DFT results

RPBE//r2SCAN+rVV10 run on hydroxylated α-Al2O3 substrate, (0001) face, bridging OH site density 15.3 nm⁻², reaction O-H* + O-Co(C5H5)* → (O)2Co* + CpH (later ligand exchange; following O-H* + CoCp2 → O-Co(C5H5)* + CpH; the grafted Co is bonded to one O and two OH of the surface), 1.37 nm² slab cell (remark: not checked against measurements; its electronic state is in doubt; the initial surface has a lower form; the reference surface isn't in its lowest form; the surface rearranged as it relaxed) finished: ΔE to the non-interacting products (reaction energy) = 1.71 eV, ΔE_r at the best site identified, products at infinite separation = 1.29 eV, reaction energy to the adsorbed products, before desorption = 0.84 eV
rev-vdW-DF2 run on surface decomposition of Al(CH3)* to Al* + CH3* on the mixed Al/Co termination of CoAl(110) (remark: this method puts whole depositions too far uphill) finished: reaction energy for separately adsorbed reactants and products = 0.53 eV
r2SCAN+rVV10 run on clean (-111) facet of m-HfO2, etch step SF4(g) → F (on 1 Hf) + SF3 (on 2 Hf and 1 O) (SF4 breaking its S-F bond), lateral cell area of 1.31 nm² (remark: not checked against measurements) finished: E(product) − E(separated reactants) = -3.08 eV
ωB97M-V//r2SCAN+rVV10 run on Si(100)-(2×1), with one H on each dimer atom, reaction Si-H* + SiH3(NSi2H6) → Si-NSi2H6* + SiH4, 1.18 nm² cell (remark: not checked against measurements) finished: reaction energy with the products still adsorbed, referenced to the separated reactants = -0.47 eV, ΔE_rxn (separated reactants → separated products) = -0.26 eV, desorption energy of the gaseous by-product = 0.21 eV
rev-vdW-DF2//r2SCAN+rVV10 run on hydroxylated monoclinic ZrO2(-111) facet bearing 4.5 bridging OH groups per square nanometer, reaction MoCl5 → MoCl4* + Cl* at a full inhibitor layer of butanethiol (bound by BuSH + OH* → C4H9S* + H2O; 3.0 per nm²), less one molecule per cell,, lateral cell area: 1.33 nm² (remark: not checked against measurements) finished: reaction energy with the products still adsorbed, referenced to the separated reactants = -1.85 eV
rev-vdW-DF2 run on dissociation of adsorbed cyclo[CH(SiH2)CHCHCHCH] into adsorbed Cp and adsorbed SiH2 on Ru/Si-terminated CsCl-type RuSi(110) (remark: not checked against measurements) finished: reaction energy for separately adsorbed reactants and products = 0.58 eV
rev-vdW-DF2//r2SCAN+rVV10 run on ZnO(0001) (wurtzite, hydroxylated, bridging OH 5.6/nm²), reaction aniline → NHPh* + H* (by N-H scission), lateral cell area: 1.08 nm² (remark: not checked against measurements; the polar slab has an unscreened field) finished: reaction energy with the products still adsorbed, referenced to the separated reactants = -1.02 eV
r2SCAN+rVV10 run on clean (110) surface of molybdenum, reaction MoO2Cl2 → MoO2Cl2* (between the inhibitors) at a full inhibitor layer of hexafluoroacetylacetone (enol) (bound by Hhfac → C5HO2F6* + ½ H2; 2.6 per nm²), lateral cell area: 1.54 nm² (remark: not checked against measurements; the inhibitors move aside, over an unknown barrier) finished: reaction energy with the products still adsorbed, referenced to the separated reactants = -2.50 eV